Simulation summary

compound & case & functional & remark & mean length of the stretching bonds [Å] & Cartesian force constant between the bond's two atoms (along the bond) [eV/Å²] \\
\hline
TMS-functionalized SiO2(101) (α-cristobalite, 2.4 OTMS and 2.4 OH per nm²) & band of the antisymmetric C-H stretch of CH3 bonded to Si (10 modes per cell) at the reacting site after the step O-H* + SiMe3(NMe2) → O-SiMe3* + HNMe2, 1.6 nm² cell & r²SCAN+rVV10 & one of several forms of this termination; the product may have lower forms & 1.093 & 30.3 \\